DFT results

the aqueous equilibrium [Bi(C6H5O2)(H2O)6]²⁺ ⇌ [Bi(C6H4O2)(H2O)3]⁺ + 3 H2O + H⁺, ligand, in any protonation state: catecholate by r²SCAN-D4/SMD//B3LYP-D4 with no outer waters and a literature proton hydration energy (remark: the same calculation in ωB97M-V/SMD missed its lab check; the method's mean absolute error on like measurements is 4.0 log units) -> −log K$_a$ at 25 °C -7.4
reaction [In(CH$_2$N$_5$)(CH$_3$N$_5$)(OH)(H$_2$O)$_3$]⁺(aq) ⇌ [In(CH$_2$N$_5$)$_2$(OH)(H$_2$O)$_3$](aq) + H⁺(aq), ligand, in any protonation state: 5-aminotetrazolate by ωB97M-V/SMD//B3LYP-D4 with no outer waters and a literature proton hydration energy (remark: this method missed its lab check; the method's mean absolute error on like measurements is 4.1 log units) -> −log K$_a$ at 25 °C 3.4, Δ$_r$G° at 25 °C 19.3 kJ/mol
acid dissociation [Ce(C$_2$H$_6$O$_7$P$_2$)(H$_2$O)$_7$]²⁺ ⇌ [Ce(C$_2$H$_6$O$_7$P$_2$)(OH)(H$_2$O)$_5$]⁺ + H$_2$O + H⁺ in water, ligand, in any protonation state: 1-hydroxyethane-1,1-diphosphonate by ωB97M-V/SMD//B3LYP-D4 with 12 explicit outer waters (remark: this method missed its lab check; the method's mean absolute error on like measurements is 1.6 log units) -> −log K$_a$ at 25 °C 3.4, Δ$_r$G° at 25 °C 19.2 kJ/mol
reaction [Sn(NO$_3$)(H$_2$O)$_3$]⁺ ⇌ [Sn(NO$_3$)(OH)(H$_2$O)] + H$_2$O + H⁺ in aqueous solution, ligand, in any protonation state: nitrate by ωB97M-V/SMD//B3LYP-D4 with 12 explicit outer waters (remark: this method missed its lab check; the method's mean absolute error on like measurements is 1.6 log units; a species may have a lower form) -> −log K$_a$ at 25 °C 3.5, Δ$_r$G° at 25 °C 19.8 kJ/mol